Simulation summary

We ran r²SCAN on calcium dioxide (C2/c) and found that its average phonon frequency of the Ca atoms is 234 cm⁻¹ and its average phonon frequency of the O atoms is 392 cm⁻¹. We ran r²SCAN on MgAl2GeN4 (I-42m) and found that its ΔE_hull is 38 meV per atom, its cohesive energy per atom is 5.14 eV per atom and its density is 3.89 g/cm^3.